Within harmonic transition-state theory on RPBE//rev-vdW-DF2, the reaction Ru(PhEt)(chd)* + O* → Ru(cyclo[C(CH2CH2)CHCHCHCHCH])(chd)* + OH* on Ru(10-15) (PhEt: ethylbenzene, chd: 1,3-cyclohexadiene) (remark: a bond is so stretched that an adsorbate may be little more than its pieces; an adsorbate's ring lies on the surface, and has nearly left its metal) is found to have a log10 of the forward rate constant in s⁻¹ at 200 °C, per site at unit coverages of -12.0, a log10 of the forward rate constant in s⁻¹ at 300 °C, per site at unit coverages of -7.9 and a log10 of the forward rate constant in s⁻¹ at 400 °C, per site at unit coverages of -5.0.

the elementary step cyclo[CCHCH2CHCHCHCHCH]* → cyclo[CCCH2CHCHCHCHCH]* + H* on the Rh(100) surface was studied in harmonic transition-state theory on RPBE//rev-vdW-DF2, where its log10 of the forward rate coefficient in s⁻¹ at 200 °C equals 8.3, its log10 of the forward rate coefficient in s⁻¹ at 300 °C equals 9.1, its log10 of the forward rate coefficient in s⁻¹ at 400 °C equals 9.7 and its base-10 logarithm of the per-site reverse rate constant in s⁻¹ at 300 °C and unit coverages equals 7.4.